First-principles data

Q: What does r2SCAN give for a (100) slab of YMnSiN [P4/nmm, #129] (3.6 Å thick layer)?
A: The magnetization M is 0.50 Bohr magnetons per atom.

Task: estimate the rev-vdW-DF2 result for V₄Rh [C2/m, #12].
Answer: calculated energy band gap 0.00 eV

Task: estimate the r2SCAN result for a (010) slab of MgHg₂Te₃ [Cc, #9] (6.9 Å thick layer).
Answer: EA 3.75 eV

Q: What does HSE06 give for a calcium atom occupying a copper lattice site (Ca(Cu)) in Cu3Au-type PtCu₃ (substituted fraction x = 1/24)?
A: The D(E) averaged from about 0.4 eV below to about 0.4 eV above EF is 0.209 states/eV per atom.

Q: What does r2SCAN give for ScNbPd₆ [P4/mmm, #123]?
A: The D(E) averaged from about 0.4 eV below to about 0.4 eV above EF is 0.447 states/eV per atom.

Task: estimate the r2SCAN result for a niobium atom occupying a silicon lattice site (Nb(Si)) in thortveitite (scandium pyrosilicate) (substituted fraction x = 1/8).
Answer: substitution energy E_sub 2.62 eV

Q: What does r2SCAN give for LaCu₃Ge₂ [P6₃/mmc, #194]?
A: The volume per atom is 17.3 Å³ per atom.

Task: estimate the PBEsol0 result for AgInSe2 [R-3m].
Answer: calculated maximum gap around the Fermi energy 0.675 eV and calculated E_LUMO − E_HOMO 0.675 eV
In experiments on AgInSe2 (I-42d), the band gap is 1.18 eV.

Task: estimate the PET-OMat-S (machine-learned potential) result for a neutral nitrogen-site vacancy (V(N)) (site 2 of 5) in TaMo₄N₅ [Amm2, #38] (50-atom host supercell, chemical potentials taken from the elemental phases).
Answer: E_f 0.33 eV

Q: What does HSE06 give for a germanium atom occupying a gallium lattice site (Ge(Ga)) in AuZn₄Ga [P4/mmm, #123] (substituted fraction x = 1/4) (remark: doubtful)?
A: The substitution energy E_sub is 0.47 eV.

Task: estimate the r2SCAN result for a (110) slab of Zr₃PdZn₂ [P4/mmm, #123] (9.4 Å thick layer).
Answer: nearest-neighbor distance averaged over all atoms 2.804 angstrom, z_max − z_min of the slab's atomic positions 7.177 angstrom and shortest nearest-neighbor distance 2.742 angstrom

Task: estimate the HSE06 result for the (101) surface of CaZr4Zn5 [P4/mmm] (13.2 Å film).
Answer: D(E) averaged from about 0.2 eV below to about 0.2 eV above EF 0.518 states/eV per atom